DFT results

tetragonal TiCu2Ag2Se4 (I-42m) was studied in DFT (r2SCAN) (remark: without LO-TO splitting), where its maximum zone-center phonon frequency (no LO-TO splitting) equals 326 cm⁻¹.
Within DFT (r2SCAN), magnetite (Fe3O4) (Fd-3m) (remark: without LO-TO splitting) is found to have a maximum zone-center phonon frequency (no LO-TO splitting) of 619 cm⁻¹. Experiment gives it a highest zone-centre phonon of 664.9 cm⁻¹ (magnetite, A1g Raman mode, Lorentzian fit, Raman spectroscopy).
Within r2SCAN+rVV10, orthorhombic ZnCuSb (Cmcm) (on the lattice of CuZnBi) (remark: without LO-TO splitting) is found to have a maximum zone-center phonon frequency (no LO-TO splitting) of 232 cm⁻¹.
Within DFT (PBEsol), C54 TiSi2 (Fddd) (+1.2% uniaxial strain along [100]) (remark: without LO-TO splitting) is found to have a maximum zone-center phonon frequency (no LO-TO splitting) of 437 cm⁻¹.
tetragonal InRh2Mg (P4/mmm) was studied in DFT (PBEsol) (remark: without LO-TO splitting), where its maximum zone-center phonon frequency (no LO-TO splitting) equals 295 cm⁻¹.
tetragonal GaZnTaHf (I-4m2) was studied in PET-OMAD-S (machine-learned potential) (remark: without LO-TO splitting), where its maximum zone-center phonon frequency (no LO-TO splitting) equals 227 cm⁻¹.
hexagonal Ga2Ni4ZrY (P-6m2) was studied in DFT (PBEsol) (remark: without LO-TO splitting), where its maximum zone-center phonon frequency (no LO-TO splitting) equals 251 cm⁻¹.
Within DFT (r2SCAN), τ-MnAl (P4/mmm) (-0.5% uniaxial strain along [100]) (remark: without LO-TO splitting) is found to have a maximum zone-center phonon frequency (no LO-TO splitting) of 326 cm⁻¹.
cubic GaFe (Pm-3m) was studied in DFT (PBEsol) (remark: without LO-TO splitting), where its maximum zone-center phonon frequency (no LO-TO splitting) equals 266 cm⁻¹.
Within MACE-MPA-0 (machine-learned potential), rhombohedral GaAuO2 (R-3m) (remark: without LO-TO splitting) is found to have a maximum zone-center phonon frequency (no LO-TO splitting) of 549 cm⁻¹.
NiSi2 (Fm-3m) (+1.2% biaxial strain in the (111) plane) was studied in hybrid DFT (HSE06) (remark: without LO-TO splitting), where its maximum zone-center phonon frequency (no LO-TO splitting) equals 337 cm⁻¹.
Within DFT-LDA, tetragonal Mg5S3Se2 (I-4m2) (remark: without LO-TO splitting) is found to have a maximum zone-center phonon frequency (no LO-TO splitting) of 394 cm⁻¹.
KVOBr3Cl (P1) (+1.5% biaxial strain in the (001) plane, other dimensions held) was studied in DFT (PBEsol) (remark: without LO-TO splitting), where its maximum zone-center phonon frequency (no LO-TO splitting) equals 966 cm⁻¹.
Within DFT (PBEsol), inverse perovskite InSc3N (-3% uniaxial strain along [111]) (remark: without LO-TO splitting) is found to have a maximum zone-center phonon frequency (no LO-TO splitting) of 507 cm⁻¹.
Within DFT (r2SCAN), monoclinic NiCo2Si3P6 (C2) (remark: without LO-TO splitting) is found to have a maximum zone-center phonon frequency (no LO-TO splitting) of 525 cm⁻¹.
Within MACE-MPA-0 (machine-learned potential), FeRhCoSi (F-43m) (-2% uniaxial strain along [001]) (remark: without LO-TO splitting) is found to have a maximum zone-center phonon frequency (no LO-TO splitting) of 278 cm⁻¹.
Within MACE-MPA-0 (machine-learned potential), orthorhombic TiSc2O5 (Cmc21) (remark: without LO-TO splitting) is found to have a maximum zone-center phonon frequency (no LO-TO splitting) of 860 cm⁻¹.
Within MACE-MPA-0 (machine-learned potential), orthorhombic Ru2WNbTa2 (Cmmm) (at 15 GPa) (remark: without LO-TO splitting) is found to have a maximum zone-center phonon frequency (no LO-TO splitting) of 241 cm⁻¹.
Within LDA+SOC, cubic IrWTa2 (Fm-3m) (remark: without LO-TO splitting) is found to have a maximum zone-center phonon frequency (no LO-TO splitting) of 183 cm⁻¹.
Within PET-OMat-S (machine-learned potential), rhombohedral MgSn3Se2Te2 (R3m) (remark: without LO-TO splitting) is found to have a maximum zone-center phonon frequency (no LO-TO splitting) of 204 cm⁻¹.
Within DFT-LDA, WMo3S8 (P-6m2) (remark: without LO-TO splitting) is found to have a maximum zone-center phonon frequency (no LO-TO splitting) of 476 cm⁻¹.
tetragonal AlMn2LaMg (I-4m2) was studied in PET-OMat-S (machine-learned potential) (remark: doubtful: it relaxed to a cell whose proportions differ from the given one's by over 8%; without LO-TO splitting), where its maximum zone-center phonon frequency (no LO-TO splitting) equals 276 cm⁻¹.
triclinic CuC2N2O2 (P-1) was studied in rVV10 (remark: not the ground state; without LO-TO splitting), where its maximum zone-center phonon frequency (no LO-TO splitting) equals 2179 cm⁻¹.
monoclinic VNaOCl4 (C2) was studied in HSE06+D3(BJ) (remark: without LO-TO splitting), where its maximum zone-center phonon frequency (no LO-TO splitting) equals 1008 cm⁻¹.
NbIr2 (I4/mmm) was studied in PET-OMat-S (machine-learned potential) (remark: without LO-TO splitting), where its maximum zone-center phonon frequency (no LO-TO splitting) equals 148 cm⁻¹.
Within DFT (r2SCAN), monoclinic Si6CSn2Ge3 (C2) (+1.6% biaxial strain in the (001) plane, other dimensions held) (remark: without LO-TO splitting) is found to have a maximum zone-center phonon frequency (no LO-TO splitting) of 604 cm⁻¹.
Within DFT (r2SCAN), rhombohedral AlSc2Ga2N5 (R3m) (at 9 GPa) (remark: without LO-TO splitting) is found to have a maximum zone-center phonon frequency (no LO-TO splitting) of 765 cm⁻¹.
triclinic AgTiF6 (P-1) (+0.5% biaxial strain in the (001) plane) was studied in hybrid DFT (HSE06) (remark: without LO-TO splitting), where its maximum zone-center phonon frequency (no LO-TO splitting) equals 657 cm⁻¹.
Within HSEsol, CaYCuSi (F-43m) (remark: without LO-TO splitting) is found to have a maximum zone-center phonon frequency (no LO-TO splitting) of 257 cm⁻¹.
Within PET-OMat-S (machine-learned potential), TiMoPtAl5 (Pmm2) (remark: without LO-TO splitting) is found to have a maximum zone-center phonon frequency (no LO-TO splitting) of 380 cm⁻¹.
Within DFT (r2SCAN), tetragonal Ga2Ca3O6 (I4/mmm) (at 9 GPa) (remark: without LO-TO splitting) is found to have a maximum zone-center phonon frequency (no LO-TO splitting) of 748 cm⁻¹.
cubic BaSiF6 (Fm-3m) was studied in SevenNet-0 (machine-learned potential) (remark: without LO-TO splitting), where its maximum zone-center phonon frequency (no LO-TO splitting) equals 692 cm⁻¹.